Electron transport in orthorhombic HZO [Cmmm, #65] was studied in r2SCAN with spin–orbit coupling, where its Seebeck coefficient S at T = 300 K and doping concentration 1e+18 cm⁻³ equals -611 μV K⁻¹, its Seebeck coefficient S at T = 300 K and doping concentration 1e+19 cm⁻³ equals -413 μV K⁻¹, its Seebeck coefficient S at T = 300 K and doping concentration 1e+20 cm⁻³ equals -222 μV K⁻¹ and its Seebeck coefficient S at T = 300 K and doping concentration 1e+21 cm⁻³ equals -71 μV K⁻¹.

Electron transport in hexagonal Ta<sub>4</sub>SrO<sub>11</sub> [P6<sub>3</sub>22, #182] was studied in r2SCAN with spin–orbit coupling, where its Seebeck coefficient S at T = 300 K and doping concentration 1e+18 cm⁻³ equals -615 μV K⁻¹, its Seebeck coefficient S at T = 300 K and doping concentration 1e+19 cm⁻³ equals -418 μV K⁻¹, its Seebeck coefficient S at T = 300 K and doping concentration 1e+20 cm⁻³ equals -228 μV K⁻¹ and its Seebeck coefficient S at T = 300 K and doping concentration 1e+21 cm⁻³ equals -71 μV K⁻¹.

Be2Si2AsP3 [C2] was studied in r²SCAN (remark: signs depend on the cell's orientation), where its piezoelectric stress coefficient e<sub>14</sub> equals -0.09 C/m², its piezoelectric stress coefficient e<sub>16</sub> equals 0.14 C/m², its piezoelectric stress coefficient e<sub>21</sub> equals 0.17 C/m², its piezoelectric stress coefficient e<sub>22</sub> equals 0.03 C/m², its piezoelectric stress coefficient e<sub>23</sub> equals -0.11 C/m² and its piezoelectric stress coefficient e<sub>25</sub> equals -0.11 C/m².

rhombohedral MoTeS [R3m, #160] (600 K) was studied in r2SCAN+rVV10, where its upper cut-off frequency enclosing 50% of the integrated spectral thermal conductivity κ(ω) for 100 nm grains equals 80 1/cm and its upper cut-off frequency enclosing 90% of the integrated spectral thermal conductivity κ(ω) for 100 nm grains equals 136 1/cm.

Free holes in monoclinic WSrBa<sub>2</sub>O<sub>6</sub> [C2/m, #12] was studied in r2SCAN with spin–orbit coupling, where its Seebeck coefficient S at T = 300 K and doping concentration 1e+18 cm⁻³ equals 683 μV K⁻¹, its Seebeck coefficient S at T = 300 K and doping concentration 1e+19 cm⁻³ equals 486 μV K⁻¹, its Seebeck coefficient S at T = 300 K and doping concentration 1e+20 cm⁻³ equals 295 μV K⁻¹ and its Seebeck coefficient S at T = 300 K and doping concentration 1e+21 cm⁻³ equals 141 μV K⁻¹.

Within r2SCAN+U, ilmenite-type MnZnO<sub>3</sub> (600 K) is found to have an upper cut-off frequency enclosing 50% of the integrated spectral thermal conductivity κ(ω) for 100 nm grains of 94 1/cm and an upper cut-off frequency enclosing 90% of the integrated spectral thermal conductivity κ(ω) for 100 nm grains of 284 1/cm.

Within r2SCAN+U, cubic FeSr<sub>2</sub>AsO<sub>6</sub> [Fm-3m, #225] (300 K) is found to have a lattice component of thermal conductivity (κ<sub>l</sub>) of 6.5 W/(m·K), a lattice thermal conductivity κ<sub>pure</sub> of isotopically pure material of 6.6 W/(m·K), a phonon thermal conductivity for a grain size of 100 nm of 5.6 W/(m·K), a lattice thermal diffusivity (D<sub>lat</sub>) of 2.3 mm²/s, a volumetric heat capacity at constant volume of 2.89 MJ/(m³ K) and a heat-capacity-weighted anharmonic linewidth (% of frequency) of 2.6.

Free holes in orthorhombic GeAsS [Pnna, #52] was studied in HSE06 with spin–orbit coupling, where its Seebeck coefficient S at T = 300 K and doping concentration 1e+18 cm⁻³ equals 576 μV K⁻¹, its Seebeck coefficient S at T = 300 K and doping concentration 1e+19 cm⁻³ equals 382 μV K⁻¹, its Seebeck coefficient S at T = 300 K and doping concentration 1e+20 cm⁻³ equals 215 μV K⁻¹ and its Seebeck coefficient S at T = 300 K and doping concentration 1e+21 cm⁻³ equals 101 μV K⁻¹.

Within r2SCAN+rVV10, orthorhombic TaSr<sub>3</sub>As<sub>3</sub>O [Pnma, #62] (600 K) is found to have a third-order force as a percentage of the second-order force for classical thermal displacements of 24, a percent of heat-carrying phonon scattering due to four-phonon processes of 10 and a percent of lattice heat conduction due to interband phonon tunneling of 11.

monoclinic MgSb<sub>2</sub>Se<sub>4</sub> [C2/m, #12] was studied in r2SCAN+rVV10 and r2SCAN, where its ⟨ħω_LO⟩ equals 24 meV.

monoclinic nickel metasilicate [C2/c, #15] was studied in r2SCAN+U and HSE06, where its frequency of the most intense IR-active phonon equals 914 1/cm, its intensity of the strongest infrared line equals 613 km/mol, its total infrared intensity equals 3449 km/mol and its maximum polar-mode LO frequency ω<sub>LO</sub> equals 1136 1/cm.

Within r2SCAN+rVV10, rhombohedral In<sub>2</sub>Cs<sub>3</sub>Cl<sub>9</sub> [R-3c, #167] (300 K) is found to have a third-order force as a percentage of the second-order force for classical thermal displacements of 24, a percent of heat-carrying phonon scattering due to four-phonon processes of 14 and a percent of lattice heat conduction due to interband phonon tunneling of 25.

orthorhombic MgBaTe<sub>2</sub>O<sub>7</sub> [Ama2, #40] was studied in r²SCAN, where its upper limit of the phonon spectrum equals 813 1/cm, its highest LO phonon frequency at Γ equals 813 1/cm, its DOS-weighted average phonon frequency ω<sub>av</sub> equals 358 1/cm, its Debye temp. (from avg. phonon frequency) equals 686 K, its largest phonon band gap equals 0 1/cm and its E<sub>ZPE</sub> equals 66.5 meV/atom.

Within r2SCAN and r2SCAN+rVV10, tetragonal SnZn<sub>2</sub>Se<sub>4</sub> [I-42m, #121] is found to have a maximum polar-mode LO frequency ω<sub>LO</sub> of 250 1/cm.

monazite-type lanthanum arsenate [P2<sub>1</sub>/c, #14] was studied in r²SCAN, where its formation energy relative to the convex hull equals 0.0 meV/atom, its cohesive energy (E<sub>coh</sub>) equals 5.64 eV per atom and its density ρ equals 5.53 g cm⁻³.

monoclinic Rb<sub>3</sub>BS<sub>3</sub> [P2<sub>1</sub>/c, #14] was studied in r2SCAN+rVV10, where its rms displacement of Rb along the a axis at 298 K equals 0.190 Å, its r.m.s. amplitude of vibration of rubidium parallel to the b axis at 298 K equals 0.159 Å, its r.m.s. amplitude of thermal vibration of Rb along the c-axis at T = 298 K equals 0.159 Å, its rms displacement of B along the a axis at 298 K equals 0.153 Å, its r.m.s. amplitude of vibration of boron parallel to the b axis at 298 K equals 0.128 Å and its r.m.s. amplitude of thermal vibration of B along the c-axis at T = 298 K equals 0.124 Å.

Within r²SCAN, cubic CrCu<sub>3</sub>Se<sub>4</sub> [P-43m, #215] is found to have a square root of the per-axis mean-square displacement (MSD) of Cu at 0 K of 0.051 Å, a square root of the per-axis mean-square displacement (MSD) of Cr at 0 K of 0.042 Å and a square root of the per-axis mean-square displacement (MSD) of Se at 0 K of 0.044 Å.

Within HSE06 with spin–orbit coupling, electron transport in orthorhombic Ba<sub>4</sub>AsPO [Cmcm, #63] is found to have a maximum power factor per unit relaxation time (PF/τ) at 300 K of 2.5 ×10¹⁰ W/(m K² s), a maximum power factor per unit relaxation time (PF/τ) at 600 K of 6.8 ×10¹⁰ W/(m K² s) and a maximum power factor per unit relaxation time (PF/τ) at 900 K of 12 ×10¹⁰ W/(m K² s).

Within r2SCAN with spin–orbit coupling, free holes in Ruddlesden-Popper Zr<sub>2</sub>Ba<sub>3</sub>S<sub>7</sub> [I4/mmm, #139] (remark: The undoped crystal's own electrons and holes change the coefficient by 10 μV/K or more up to 10¹⁸ per cm³ at 600 K and up to 10¹⁹ at 900 K, and the second set's often at heavier doping and lower temperature too. Those values, of which some even have their sign reversed, hang on the gap, and on giving electrons and holes the same relaxation time. r2SCAN usually makes a gap too narrow. HSE06 gives these bands a gap of 1.24 eV) is found to have a maximum power factor per unit relaxation time (PF/τ) at 300 K of 9.9 ×10¹⁰ W/(m K² s), a maximum power factor per unit relaxation time (PF/τ) at 600 K of 27 ×10¹⁰ W/(m K² s) and a maximum power factor per unit relaxation time (PF/τ) at 900 K of 42 ×10¹⁰ W/(m K² s).

Within HSE06 with spin–orbit coupling, tetragonal ZrBa<sub>2</sub>Se<sub>2</sub>S<sub>2</sub> [I4/mmm, #139] is found to have an intrinsic electrical conductivity in the a direction divided by the relaxation time at 600 K of 0.00050 ×10¹⁸ per Ω m s, an intrinsic electrical conductivity in the a direction divided by the relaxation time at 900 K of 0.029 ×10¹⁸ per Ω m s, a c-axis electrical conductivity per relaxation time σ/τ of the undoped material at 600 K of 0.00016 ×10¹⁸ per Ω m s and a c-axis electrical conductivity per relaxation time σ/τ of the undoped material at 900 K of 0.0065 ×10¹⁸ per Ω m s.

Within r²SCAN, orthorhombic ScAgTe<sub>2</sub>O<sub>8</sub> [Cmmm, #65] (600 K) is found to have an upper cut-off frequency enclosing 50% of the integrated spectral thermal conductivity κ(ω) for 100 nm grains of 84 1/cm and an upper cut-off frequency enclosing 90% of the integrated spectral thermal conductivity κ(ω) for 100 nm grains of 263 1/cm.

Within r²SCAN, La3CuO6 [P2/m] (at 300 K) is found to have a third-order force as a percentage of the second-order force for classical thermal displacements of 15, a percent of heat-carrying phonon scattering due to four-phonon processes of 6 and a percent of lattice heat conduction due to interband phonon tunneling of 5.

monoclinic SnAg<sub>2</sub>BaF<sub>8</sub> [P2/m, #10] was studied in r²SCAN, where its high-frequency dielectric constant equals 2.50, its ionic dielectric constant ε<sub>ion</sub> equals 5.93, its refractive index n equals 1.58, its double refraction equals 0.021, its below-bandgap Fresnel reflectance equals 0.051 and its electronic polarisability equals 15.3 Å³ per formula unit.

Within r²SCAN, hexagonal praseodymium hydroxide is found to have a frequency of the most intense IR-active phonon of 150 1/cm, an intensity of the strongest infrared line of 1266 km/mol, a total infrared intensity of 2834 km/mol and a maximum polar-mode LO frequency ω<sub>LO</sub> of 3805 1/cm.

Within r2SCAN with spin–orbit coupling, electron transport in monoclinic AlInSe<sub>2</sub> [C2/c, #15] (remark: The undoped crystal's own electrons and holes change the coefficient by 10 μV/K or more up to 10¹⁸ per cm³ at 600 K and up to 10¹⁹ at 900 K, and the second set's often at heavier doping and lower temperature too. Those values hang on the gap, and on giving electrons and holes the same relaxation time. r2SCAN usually makes a gap too narrow. HSE06 gives these bands a gap of 0.56 eV) is found to have a Seebeck coefficient S at T = 900 K and doping concentration 1e+18 cm⁻³ of -111 μV K⁻¹, a Seebeck coefficient S at T = 900 K and doping concentration 1e+19 cm⁻³ of -234 μV K⁻¹ and a Seebeck coefficient S at T = 900 K and doping concentration 1e+20 cm⁻³ of -135 μV K⁻¹.

orthorhombic Nb<sub>4</sub>SiTe<sub>4</sub> [Pbam, #55] was studied in r2SCAN+rVV10, where its DOS-weighted average phonon frequency ω<sub>av</sub> equals 182 1/cm, its Debye temp. (from avg. phonon frequency) equals 349 K, its largest phonon band gap equals 24 1/cm, its E<sub>ZPE</sub> equals 33.8 meV/atom and its specific heat c<sub>v</sub> at 298 K equals 0.228 J/(g K).

Within r2SCAN+U, Bi3Mn2Sb3O14 [R-3m] (remark: has imaginary modes) is found to have a largest imaginary phonon frequency of -64 1/cm and an upper limit of the phonon spectrum of 790 1/cm.

hexagonal Sn<sub>2</sub>Pd<sub>6</sub>As [P-62m, #189] was studied in PBEsol with spin–orbit coupling, where its total e–ph coupling constant equals 0.24, its proportion of the total e-ph coupling strength λ carried by the three lowest-lying branches equals 50 %, its superconducting T<sub>c</sub> equals 0.00 K, its anisotropic T<sub>c</sub> equals 0.00 K, its phonon-enhanced Sommerfeld coefficient equals 5.0 mJ/(K² mol of formula units) and its density of states at the Fermi level for both spins equals 0.19 per eV per atom.

Within r2SCAN with spin–orbit coupling, free holes in orthorhombic strontium thiogallate [Cccm, #66] is found to have a Seebeck coefficient S at T = 600 K and doping concentration 1e+18 cm⁻³ of 708 μV K⁻¹, a Seebeck coefficient S at T = 600 K and doping concentration 1e+19 cm⁻³ of 510 μV K⁻¹, a Seebeck coefficient S at T = 600 K and doping concentration 1e+20 cm⁻³ of 313 μV K⁻¹ and a Seebeck coefficient S at T = 600 K and doping concentration 1e+21 cm⁻³ of 124 μV K⁻¹.

Within r2SCAN+rVV10, Bi2TeSe2 [R3m] is found to have a specific heat c<sub>v</sub> at 298 K of 0.174 J/(g K).

CuAu-ordered AlGaAs<sub>2</sub> (300 K) was studied in r²SCAN, where its median mean free path of heat-carrying phonons equals 240 nm, its median v<sub>g</sub> of heat-carrying phonons equals 2.7 km/s and its median heat-carrier lifetime equals 77 ps.

Within HSE06 with spin–orbit coupling, electrons in Ag2CdSiSe3S [Cm] is found to have a Seebeck coefficient S at T = 300 K and doping concentration 1e+18 cm⁻³ of -266 μV K⁻¹, a Seebeck coefficient S at T = 300 K and doping concentration 1e+19 cm⁻³ of -102 μV K⁻¹ and a Seebeck coefficient S at T = 300 K and doping concentration 1e+20 cm⁻³ of -27 μV K⁻¹.